We ran harmonic transition-state theory on r2SCAN+rVV10//rev-vdW-DF2 on dissociation of adsorbed CH$_{3}$NH into CH$_{3}$N* and H* on Si-terminated Mo$_{3}$Si(110) (remark: the same calculation in rev-vdW-DF2 missed its lab check on barriers) and found that its lg(k$_{fwd}$/s⁻¹) at 200 °C is -0.4, its lg(k$_{fwd}$/s⁻¹) at 300 °C is 2.0, its lg(k$_{fwd}$/s⁻¹) at 400 °C is 3.7 and its log10 of the reverse rate constant in s⁻¹ at 300 °C, per site at unit coverages is 4.5.
We ran harmonic transition-state theory on RPBE//rev-vdW-DF2 on *CH$_{3}$CH$_{2}$OH → *CH$_{3}$CH$_{2}$O + *H over W(110) and found that its lg(k$_{fwd}$/s⁻¹) at 200 °C is 9.4, its lg(k$_{fwd}$/s⁻¹) at 300 °C is 10.0, its lg(k$_{fwd}$/s⁻¹) at 400 °C is 10.4, its log10 of the reverse rate constant in s⁻¹ at 300 °C, per site at unit coverages is -1.1 and its reactive sticking coefficient at 300 °C (log10) is -4.4.
We ran harmonic transition-state theory on RPBE//rev-vdW-DF2 on the reaction Cu(dmap)2* → Cu(CH3N(CH3)CH2C(CH3)O)(dmap)* + H* on Al-terminated θ-CuAl2(001) precovered with 21.9 Cu per nm² (1.83 nm² cell, dmap: 1-dimethylamino-2-propoxide) (remark: the surface itself rearranges; a bond is so stretched that an adsorbate may be little more than its pieces; the layer has a lower arrangement that the search missed; the barrier may be far too high, as the path may not begin at the reactant's lowest pose; the layer rearranges into a lower form than its reference; the layer is metastable; may be too fast, as any rise to the separated fragments isn't counted) and found that its lg(k$_{fwd}$/s⁻¹) at 200 °C is 2.3, its lg(k$_{fwd}$/s⁻¹) at 300 °C is 4.3 and its lg(k$_{fwd}$/s⁻¹) at 400 °C is 5.7.
When dissociation of adsorbed CO$_{2}$ into CO* and O* on Si-terminated CoSi$_{2}$(111) is calculated with harmonic transition-state theory on optB88-vdW//rev-vdW-DF2 (remark: the same calculation in rev-vdW-DF2 missed its lab check on barriers; the barrier may be too low, as DFT didn't follow the whole path), the lg(k$_{fwd}$/s⁻¹) at 200 °C is 6.8, the lg(k$_{fwd}$/s⁻¹) at 300 °C is 8.1, the lg(k$_{fwd}$/s⁻¹) at 400 °C is 9.0, the log10 of the reverse rate constant in s⁻¹ at 300 °C, per site at unit coverages is 4.2 and the reactive sticking coefficient at 300 °C (log10) is -3.4.
We ran harmonic transition-state theory on optB88-vdW//rev-vdW-DF2 on the reaction CH$_{2}$C(C)O* + O* → CHC(C)O* + OH* on the Rh(211) surface (remark: the same calculation in rev-vdW-DF2 missed its lab check on barriers) and found that its base-10 logarithm of the per-site forward rate constant in s⁻¹ at 200 °C and unit coverages is -4.9, its base-10 logarithm of the per-site forward rate constant in s⁻¹ at 300 °C and unit coverages is -1.8, its base-10 logarithm of the per-site forward rate constant in s⁻¹ at 400 °C and unit coverages is 0.4 and its log10 of the reverse rate constant in s⁻¹ at 300 °C, per site at unit coverages is -2.7.
We ran harmonic transition-state theory on rev-vdW-DF2 on the reaction SiFN(CH3)2* → N(CH3)2* + SiF* on Co/Si-terminated CoSi(100) (remark: this method missed its lab check on barriers) and found that its lg(k$_{fwd}$/s⁻¹) at 200 °C is 2.6, its lg(k$_{fwd}$/s⁻¹) at 300 °C is 4.5, its lg(k$_{fwd}$/s⁻¹) at 400 °C is 5.8 and its log10 of the reverse rate constant in s⁻¹ at 300 °C, per site at unit coverages is 6.9.
When the reaction AlH2(N(CH3)3)* → AlH2* + N(CH3)3* on Co(0001) is calculated with harmonic transition-state theory on RPBE//rev-vdW-DF2 (remark: only an estimate, as no saddle converged; a reactant or product has no intact minimum; further bonds break past the saddle), the lg(k$_{fwd}$/s⁻¹) at 200 °C is -4.4, the lg(k$_{fwd}$/s⁻¹) at 300 °C is -1.3 and the lg(k$_{fwd}$/s⁻¹) at 400 °C is 0.8.
We ran harmonic transition-state theory on RPBE//rev-vdW-DF2 on dissociation of adsorbed Al(C$_{2}$H$_{5}$)F$_{2}$ into Al(C$_{2}$H$_{5}$)F* and F* on Al-terminated Al$_{3}$Ti(110) and found that its lg(k$_{fwd}$/s⁻¹) at 200 °C is 7.8, its lg(k$_{fwd}$/s⁻¹) at 300 °C is 8.7, its lg(k$_{fwd}$/s⁻¹) at 400 °C is 9.4, its log10 of the reverse rate constant in s⁻¹ at 300 °C, per site at unit coverages is 11.8 and its reactive sticking coefficient at 300 °C (log10) is -0.2.
When the reaction CH2* → CH* + H* on Al/Co-terminated CoAl(110) is calculated with harmonic transition-state theory on r2SCAN+rVV10//rev-vdW-DF2 (remark: the same calculation in rev-vdW-DF2 missed its lab check on barriers; the slab's lower magnetic state isn't used), the lg(k$_{fwd}$/s⁻¹) at 200 °C is 12.8, the lg(k$_{fwd}$/s⁻¹) at 300 °C is 12.8, the lg(k$_{fwd}$/s⁻¹) at 400 °C is 12.9 and the log10 of the reverse rate constant in s⁻¹ at 300 °C, per site at unit coverages is 6.9.
When direct dissociation of CN* to adsorbed C and adsorbed N over Ir(211) is calculated with harmonic transition-state theory on rev-vdW-DF2 (remark: this method missed its lab check on barriers), the lg(k$_{fwd}$/s⁻¹) at 200 °C is 0.7, the lg(k$_{fwd}$/s⁻¹) at 300 °C is 2.8, the lg(k$_{fwd}$/s⁻¹) at 400 °C is 4.4 and the log10 of the reverse rate constant in s⁻¹ at 300 °C, per site at unit coverages is 1.8.
When the reaction Al(CH3)3Cl* → Al(CH3)2Cl* + CH3* on Al-terminated RuAl(100) is calculated with harmonic transition-state theory on r2SCAN+rVV10//rev-vdW-DF2 (remark: the same calculation in rev-vdW-DF2 missed its lab check on barriers; an adsorbate has partly split; only an estimate, as no saddle converged), the lg(k$_{fwd}$/s⁻¹) at 200 °C is 7.9, the lg(k$_{fwd}$/s⁻¹) at 300 °C is 8.8 and the lg(k$_{fwd}$/s⁻¹) at 400 °C is 9.5.
We ran harmonic transition-state theory on r2SCAN+rVV10//rev-vdW-DF2 on *SiHOH → *SiOH + *H over Mo(111) (remark: the same calculation in rev-vdW-DF2 missed its lab check on barriers) and found that its lg(k$_{fwd}$/s⁻¹) at 200 °C is 12.2, its lg(k$_{fwd}$/s⁻¹) at 300 °C is 12.3, its lg(k$_{fwd}$/s⁻¹) at 400 °C is 12.5 and its log10 of the reverse rate constant in s⁻¹ at 300 °C, per site at unit coverages is 9.4.